First-principles data

Formula & Space group & Theory & Absolute local spin moment on Ge including SOC [μ_B] & Total m_s (with SOC) [μB per formula unit] \\
\hline
Pu7GeBr12 & R-3 & r²SCAN+U & 0.18 & 39.02 \\